Q: What does ωB97X-D3(BJ) give for the transition state of the gas-phase ligand exchange BCl3 + Si(CH3)3(N(CH3)2) → BCl2N(CH3)2 + SiCl(CH3)3 (singlet reaction channel)?
A: The magnitude of the imaginary frequency is 158 cm-1 and the total Hirshfeld charge on the first reactant's atoms is -0.15 e.

Q: What does r²SCAN with HSE06 band edges give for P_Al in cubic InAl₃As₄ in P-43m (alloy with ordered site occupancies) (remark: such peaks were too low in GaN)?
A: The emission peak if radiative (hole capture at charge 0) is 0.97 eV.

Q: What does ωB97M-V//ωB97X-D3(BJ) give for the gas-phase ion-pair formation e⁻ + Ge(OH)(iPr-amd) → Ge(OH)⁺ + iPr-amd⁻ + e⁻ (iPr-amd: N,N'-diisopropylacetamidinato) (remark: not checked against measurements)?
A: The thermochemical threshold energy at 0 K is 8.59 eV.

Q: What does RPBE//rev-vdW-DF2 give for the reaction of W(CH₃)₆ gas with 3 HCHO gas to form solid tungsten, 3 CO(g) and 6 CH₄(g) (remark: this method missed its lab check, putting depositions too far uphill)?
A: The electronic reaction energy is -6.76 eV, the reaction free energy with each gas at 1 bar (200 °C) is -9.90 eV, the reaction free energy with each gas at 1 bar (300 °C) is -10.53 eV and the reaction free energy with each gas at 1 bar (400 °C) is -11.15 eV.

Q: What does r²SCAN+rVV10 give for a vacuum-separated Hf₀.₅Zr₀.₅O₂ (100) slab containing 6 cation planes and constructed from the non-centrosymmetric orthorhombic structure (space group Pca2_1) (polar axis c, Hf and Zr in alternate planes, 1×2 cell, bare, doped with 1 Ta for Hf and 1 N for O per 51 Å² cell, dopants in the middle layers) (remark: not checked against measurements; the doped film is only metastable)?
A: The solution energy (taking up monoclinic TaON and giving off monoclinic HfO2) is 0.527 eV per Ta.

Task: estimate the TASK on r²SCAN geometries result for ZnSe (F-43m) with 6.25% of the Zn atoms replaced by Na (1.4×10²¹ cm⁻³) (periodic charge-neutral doping, pristine r2SCAN lattice constants, SOC not included) (remark: not checked against measurements).
Answer: calculated band gap of the undoped host 2.808 eV

Task: estimate the BEEF-vdW on rescaled rev-vdW-DF2 geometries result for one substitutional Sc at a first-layer Si site on Mo/Si-terminated MoSi₂(110) in its tetragonal form (remark: the same calculation in rev-vdW-DF2 missed its lab check on pure metals).
Answer: substitution energy (Sc taken from solid Sc, Si returned to solid Si) -0.41 eV and segregation energy (from the like site 4.5 Å deep, negative if this site is favored) -1.59 eV

Task: estimate the HISS result for N on O's site in rutile GeO2 in P42/mnm (net spin 1 μB at charge +4 and 0 μB at charge +3, in a metastable form at charge +3) (remark: it has rearranged away from the named sites; the same atoms are lower as another defect; one charge is never the lowest (negative U); such barriers missed their lab check, and real ones can be far lower).
Answer: classical capture barrier from the configuration-coordinate curves (electron capture at charge +4) 0.40 eV, Marcus capture barrier (electron capture at charge +4) 0.50 eV, classical capture barrier from the configuration-coordinate curves (hole capture at charge +3) 0.03 eV and Marcus capture barrier (hole capture at charge +3) 0.04 eV

Q: What does r²SCAN on HSE06 geometries give for the F_O-F_O complex in tetragonal hafnium(IV) silicate in I4₁/amd (charge +1, spin 1/2, about C2 symmetry, nucleus: O with 1 Si at 1.63 Å and 2 Hf at 2.13 to 2.31 Å, 3.22 Å from the atom with the most spin, mean of 2 alike) (remark: this charge is never the stable one; the sign means little, as η is near 1)?
A: The quadrupole coupling eQVzz/h of ¹⁷O is -2.84 MHz.

Task: estimate the DFT (LDA) result for Ho-doped monoclinic HfO₂ (P21/c) with Ho on 18.8% of cation sites and charge-compensating vacancies on 4.69% of O sites (σ = 0, single SQS configuration, Hf₂₆Ho₆O₆₁).
Answer: mean static permittivity (at fixed strain) 16.7, lowest principal static permittivity (at fixed strain) 14.9, middle principal static permittivity (at fixed strain) 17.1 and highest principal static permittivity (at fixed strain) 18.2

Task: estimate the PBEsol ΔSCF on HSE06 geometries result for an added F atom (bonded to 1 Ga at 2.04 Å, 1 Zn at 2.19 Å and 1 In at 2.32 Å; 6.3 Å into the amorphous InGaZnO4 from the interface) at an O vacancy with added F (charge +1; 6.3 Å into the amorphous InGaZnO4 from the interface) in a stack of amorphous Al₂O₃ film on amorphous InGaZnO₄ (remark: atoms' shifts narrowly missed their lab check; one small model of the interface).
Answer: core-level F 1s binding energy (from the valence band maximum of amorphous InGaZnO4, calibrated to one measured line) 683.61 eV

Task: estimate the B3LYP-D4/C-PCM result for the first transition state in the aqueous oxidation of the Si-H bond of SiH(SiH3)2-H (a cluster model of silicon) by HO2⁻ (2 further explicit waters, etchant at 1 mol/L, multistep oxidation; at this point: Si-O forms).
Answer: Si-H distance (bond to the leaving group) 1.532 Å, magnitude of the imaginary frequency 75 cm-1, Si-O distance (forming bond) 2.279 Å and angle between the forming bond and the bond to the leaving group 178 degrees

Q: What does DD-r²SCAN give for Tc on In's site in bixbyite In2O3 in Ia-3 (on the In site with 6 O neighbours at a mean 2.19 Å, net spin 1 μB at charge +3 and 2 μB at charge +2) (remark: the host also self-traps holes; such barriers missed their lab check, and real ones can be far lower)?
A: The Marcus capture barrier (hole capture at charge +2) is 0.00 eV.

Q: What does r²SCAN with semicore states give for an O atom (bonded to 2 In, 1 Ga and 1 Zn at 1.86 to 2.22 Å) in amorphous indium gallium zinc oxide with an atomic ratio of In:Ga:Zn = 3:1:1 (quenched, defect-free, sample ID 6) (remark: such values missed their lab check; a learned potential made the glass)?
A: The quadrupole coupling C_Q of ¹⁷O is -1.97 MHz.

Q: What does harmonic transition-state theory on optB88-vdW//rev-vdW-DF2 give for the elementary step hfac* + HCOOH* → H(hfac)* + HCOO* over Rh(100) (Hhfac: hexafluoroacetylacetone (enol), hfac: hexafluoroacetylacetonate) (remark: the same calculation in rev-vdW-DF2 missed its lab check on barriers; a lower minimum lies just before the saddle)?
A: The log10 of the forward rate constant in s⁻¹ (200 °C, per site at unit coverages) is 13.0, the log10 of the forward rate constant in s⁻¹ (300 °C, per site at unit coverages) is 13.1 and the log10 of the forward rate constant in s⁻¹ (400 °C, per site at unit coverages) is 13.1.

Q: What does LC-ωPBE-D3(BJ)/SMD//B3LYP-D4 give for the aqueous cleavage of the Si-O bond of SiF3-OSiH3 (a cluster model of SiO2) by NH2OH (by its O) (3 further explicit waters, etchant at 1 mol/L, associative path) (remark: this method missed its lab check)?
A: The Gibbs energy barrier at 25 °C (largest rise from the reactants or any minimum reached first) is 38.5 kJ/mol and the log10 of the Eyring rate per bond in s⁻¹ (25 °C, 1 mol/L of etchant) is 6.1.

Task: estimate the HSE06 on r²SCAN geometries result for an O atom (bonded to 2 Ga and 1 Zn; 3.37 Å from the defect) at an O vacancy holding two H (charge 0; as two H on metals; the missing O was bonded to 2 Ga and 1 Zn; nearest metals Ga at 1.7 Å, Zn at 2.6 Å, Ga at 2.6 Å, Ga at 3.1 Å and Ga at 3.1 Å) in amorphous In-Ga-Zn oxide (In:Ga:Zn = 1:2:1) (remark: such values missed their lab check; a learned potential made the glass; includes a lasting rearrangement of the glass).
Answer: quadrupole coupling C_Q of ¹⁷O 5.06 MHz

Q: What does LDA on r²SCAN+rVV10 geometries give for N_O substitutional defect at the 180° DW on (21-30) in wz-ZnO (IDB* wall with one kink per 2.5 unit cells, moving by kink propagation, q = -1, wall area per defect 89 Å²) (remark: not checked against measurements)?
A: The barrier for the same area of wall without the defect is 0.524 eV.

Q: What does r²SCAN+rVV10 give for the ligand transfer F* + SiBr4 → Br* + SiFBr3, which hands Br to a top Al atom (originally bonded to 2 O and 2 F) on F-terminated α-Al₂O₃(0001) (10.2 F/nm²) (1.37 nm² surface cell) (remark: this method missed its lab check on barriers; the starting site has a lower form)?
A: The activation barrier (from the adsorbed state) is 0.55 eV, the transition-state energy (relative to the separated reactants) is 0.14 eV, the reverse barrier (from the adsorbed products) is 1.04 eV and the overall barrier (largest rise from any state to a later one, desorption included) is 0.55 eV.

Task: estimate the r²SCAN-D4/SMD//B3LYP-D4 result for the aqueous reaction of water with the SiO₂ model cluster Si(OSiH₃)₂(OH)-OH that breaks the Si–O bond (associative route in pure H₂O, 3 explicit waters in addition to the reactants) (remark: this method missed its lab check; in ωB97M-V/SMD it lies below a neighboring minimum, so is no barrier from that side).
Answer: Gibbs energy of the second transition state relative to the separated reactants (2 H transfers, 25 °C) 71.0 kJ/mol, Gibbs energy of the third transition state relative to the separated reactants (H transfer, 25 °C) 65.1 kJ/mol and Gibbs energy of the fourth transition state relative to the separated reactants (Si-O breaks, 25 °C) 49.0 kJ/mol

Q: What does r²SCAN+rVV10//rev-vdW-DF2 give for HI* on Cl-precovered Ir(111), 7.8 Cl nm⁻² (surface cell area 1.03 nm²) (remark: the same calculation in rev-vdW-DF2 missed its lab check on clean surfaces; the layer rearranges into a higher form than its reference, and a lower one may exist; the search may have missed a lower arrangement of the layer)?
A: The adsorption energy (negative if bound) is -0.51 eV.

Task: estimate the DFT (r2SCAN) result for an excess Li atom in non-crystalline W₃₆Si₁₄N₅₀ (relaxed from the largest voids, site-averaged) (remark: this method missed its lab check; a learned potential made the glass; an estimate, as the glass settled further at some sites; single hops understate the barrier to diffusion).
Answer: solution energy at the easiest hop's saddle (against bulk Li) -0.40 eV

Task: estimate the hybrid DFT (HSE06) result for O_Sb in gallium(III) antimonide (total magnetic moment 0 μB for q = +1 and 1 μB for q = 0) (remark: one charge is never the lowest (negative U); such values missed their lab check).
Answer: relaxation energy (charge +1, from the geometry of charge 0) 0.39 eV and relaxation energy (charge 0, from the geometry of charge +1) 0.17 eV

Q: What does ωB97M-V/SMD//B3LYP-D4 give for the intermediate that forms as the OH⁻ ion splits the In–P bond of an aqueous In(OH)₂(H₂O)-PH₂ cluster used to model InP (2 further explicit waters, etchant at 1 mol/L, hydrolysis; at this point: with the bond broken and no new group other than water on the metal)?
A: The In-P Wiberg bond order (bond to the leaving group) is 0.04, the intrinsic atomic orbital charge on the central In is 1.57 e and the intrinsic atomic orbital charge on the leaving P is -0.68 e.

Task: estimate the HSE06 on r²SCAN geometries result for a Ga atom (bonded to 4 O; 3.55 Å from the defect) at an O vacancy holding two H (charge +2; as one H on metal and a hydroxyl; the missing O was bonded to 1 Ga and 3 Zn; nearest metals Zn at 1.7 Å, Zn at 2.0 Å, Zn at 2.9 Å, Ga at 3.0 Å and Zn at 3.1 Å) in amorphous ternary oxide containing gallium and zinc in a mole ratio of 1 to 2 (remark: such values missed their lab check; a learned potential made the glass; includes a lasting rearrangement of the glass; the sign means little, as η is near 1).
Answer: quadrupole coupling C_Q of ⁷¹Ga -9.0 MHz

Q: What does ωB97M-V/SMD//B3LYP-D4 give for the first transition state in the aqueous cleavage of the Si-O bond of SiF3-OGa(OH)2(H2O) (a cluster model of a silicate of Ga) by HF2⁻ (3 further explicit waters, etchant at 1 mol/L, associative path; at this point: Si-F forms and H transfer)?
A: The Si-O Wiberg bond order (bond to the leaving group) is 0.87, the intrinsic atomic orbital charge on the central Si is 2.07 e, the intrinsic atomic orbital charge on the leaving O is -1.01 e and the Si-F Wiberg bond order (forming bond) is 0.15.

Q: What does RPBE on r²SCAN geometries give for the recoil ejection of H2O from the surface of GaN(0001) with 3/4 ML OH and 1/4 ML H₂O on the Ga top layer (1.05 nm² cell, 0 K, initial velocity along the outward normal given to the whole H₂O unit, which is anchored by 1 O-Ga bond and whose O sits 0.52 Å below the top atom) (remark: not checked against measurements)?
A: The frozen-atom removal energy (to take neutral H2O far away with every atom frozen) is 1.80 eV.

Q: What does DFT (r2SCAN) give for a Zn atom (bonded to 4 O; 3.00 Å from the defect) at an O vacancy (charge 0; the missing O was bonded to 2 Ga and 1 Zn; nearest metals Ga at 1.6 Å, Ga at 1.8 Å, Zn at 2.5 Å, Zn at 3.0 Å and Zn at 3.4 Å) in amorphous Ga-Zn oxide (Ga:Zn = 1:5) (remark: not checked against measurements; a learned potential made the glass; with the core hole its sign may differ)?
A: The initial-state Zn 1s binding-energy shift (relative to its element's mean in the defect-free film) is 0.03 eV and the initial-state Zn 1s binding-energy shift (relative to the same atom without the defect) is 0.14 eV.

Q: What does RPBE//r²SCAN+rVV10 give for the removal of one surface atom as AlBr3(g) on Al(100) + 9.4 Br/nm² (adsorbed on the bare surface) (1.27 nm² surface cell) (remark: not checked against measurements; a rebuilt layer, which a real surface needn't reach; an upper bound)?
A: The removal energy (at the easiest site found, with any ligands taken from the surface) is -0.14 eV.

Task: estimate the rev-vdW-DF2 result for the reaction of 5 Ti(C₆H₆)₂ with 3 SiH₄, both gaseous, to give solid Ti₅Si₃ plus 10 C₆H₆ and 6 H₂ in the gas phase (remark: this method missed its lab check, putting depositions too far uphill).
Answer: electronic reaction energy -6.23 eV, reaction free energy with each gas at 1 bar (200 °C) -11.00 eV, reaction free energy with each gas at 1 bar (300 °C) -11.97 eV and reaction free energy with each gas at 1 bar (400 °C) -12.95 eV

Q: What does r²SCAN ΔSCF on r²SCAN+rVV10 geometries give for a surface O atom (bonded to 2 Ta, and to Ti of the adsorbate; 2.6 Å below the adsorbate-free surface's top heavy atom) beside the adsorbed product of the step O-H* + Ti(OiPr)4 → O-Ti(OiPr)3* + iPrOH on amorphous Ta2O5 with 4.7 OH per nm² (coverage 0.79 per nm²) (remark: its lab check passed, but had no case like this; one small patch, and a learned potential made the glass; the surface is metastable, as it has a lower form; the product may have lower forms)?
A: The core-level O 1s binding energy (from the vacuum level of the adsorbate-free surface, calibrated to one measured line) is 535.55 eV, the core-level O 1s binding-energy shift (relative to the substrate's own line) is 0.32 eV, the initial-state part of the O 1s shift (relative to the substrate's own line) is 0.31 eV and the final-state (screening) part of the O 1s shift (relative to the substrate's own line) is 0.01 eV.

Q: What does r²SCAN ΔSCF on r²SCAN+rVV10 geometries give for a C atom (in CO; bonded to O, and to 3 Mo of the surface) of the adsorbed product of the step CCTBA → CO* + C11H10Co2O5* (CCTBA dissociates at its Co-C bond) on bare Mo(110) (coverage 0.89 per nm²) (remark: its lab check passed, but had no case like this; the product may have lower forms)?
A: The core-level C 1s binding energy (from the Fermi level, calibrated to one measured line) is 284.51 eV.